Calculated properties

According to PET-OMat-S (machine-learned potential), orthorhombic InBaAs in Pnma has a formation energy of -0.8 eV/atom.
At the SevenNet-l3i5+D3(BJ) (machine-learned potential) level, rhombohedral Sc2CF2 in R-3m (remark: without LO-TO splitting) shows a highest phonon wavenumber at q = 0 (without LO–TO splitting) of 514 cm^-1.
According to r2SCAN, Ge_Mo (site 1 of 2) in hexagonal MoN in P6_3/mmc (1 in 16) has a density of states within about 0.4 eV of the Fermi energy of 0.388 states/eV per atom.
Experiment gives IrO2 (P42/mnm) a = 4.49, c = 3.14 Å (rutile). At the r2SCAN level, rutile IrO2 shows a lattice constant a of 4.506 Å and a lattice constant c of 3.178 Å.
According to HLE17, neutral V_Ir in tetragonal Ir4Mg8Sr in I4/mmm (52-atom cell) (remark: doubtful: the cell's symmetry or starting geometry may have kept it from a lower structure) has a density of states within about 0.4 eV of the Fermi energy of 0.520 states/eV per atom.
According to PBEsol, neutral V_La in orthorhombic CuLa2CsSe4 in Cmcm (32-atom cell) (remark: doubtful: the moment doesn't fit the electron count, so bands are partly filled on this k-mesh) has a total spin moment per cell of 1.621 μB and a highest spin moment of any atom of 0.186 μB.
At the PBEsol level, Zr_Eu in tetragonal Al4IrEuSi2 in P4/mmm (1 in 4) shows a substitution energy of 1.8 eV.
At the PBEsol level, the (110) surface of In2SeS in Pmn21 (7.6 Å film) shows a surface energy σ of 0.2 J/m².
According to r2SCAN, Sb substituting for As (8-fold site) in Ta2As3P in C2/m (1 in 18) has a substitution energy of 1.0 eV.
At the HSE06 level, hexagonal ZnRh3La2(10-10) in P6_3/mmc (14.5 Å film) (remark: doubtful: it includes the strain energy of another functional's geometry) shows a surface energy σ of 1.3 J/m².
According to PBEsol, orthorhombic Co6Ti5Sc(001) in Immm (18.9 Å film) (remark: doubtful) has a spin polarisation in the vicinity of the Fermi level of 7.42 %.
According to BEEF-vdW, a two-dimensional structure of orthorhombic BiNiZr in Cmcm (2 layers) has a density of states within about 0.2 eV of the Fermi energy of 0.614 states/eV per atom.
At the r2SCAN+rVV10 level, neutral Cr_W in orthorhombic CrWB in Pnma (24-atom cell, from the pure elements) shows a ΔEf of 0.7 eV.
According to LDA, monoclinic Al2ScAg3O6 in C2/m has a formation energy of -2.5 eV/atom.
At the PBEsol level, In_Ag in tetragonal Ga2AgSe4 in P-42m (1 in 4) shows a density of states within about 0.4 eV of the Fermi energy of 0.358 states/eV per atom.
According to PBEsol, trigonal Au2NiSb6(11-20) in P-31m (10.2 Å film) has a density of states within about 0.2 eV of the Fermi energy of 0.475 states/eV per atom.
According to PBEsol, Nb_Mo (next to 8 Mo and 4 Ni) in tetragonal CuNiPtMo9 in P4mm (1 in 36) has a substitution energy of 0.0 eV.
At the HISS level, the (010) surface of Pb5S2SeTe2 in C2/m (4.4 Å film) shows a theoretical Eg of 2.1 eV.
At the r2SCAN level, orthorhombic VNb2ZrN4 in Pmm2 shows a density of states within about 0.4 eV of the Fermi energy of 0.389 states/eV per atom.
At the r2SCAN+SOC level, P_Se in triclinic SnAg2BaS3Se in P1 (1 in 4) (remark: doubtful: it includes the strain energy of another functional's geometry) shows a substitution energy of 1.6 eV.
According to rVV10, a two-dimensional structure of monoclinic PtSn2S5Se in Cm (1 layer) has a formation energy of -0.4 eV/atom.
According to HSE06, Al_Mg in tetragonal Pd2Mg4Ca in P4_2/mnm (1 in 16) has a density of states within about 0.4 eV of the Fermi energy of 0.354 states/eV per atom.
At the LDA level, Cd substituting for Zn in SrAu2Zn2 in I4/mmm (10% Cd) shows a density of states within about 0.4 eV of the Fermi energy of 0.402 states/eV per atom.
According to r2SCAN, Cs_K in monoclinic K2P2O5F2 in C2/c (1 in 8) (remark: doubtful: the cell isn't fully relaxed) has a substitution energy of 0.2 eV.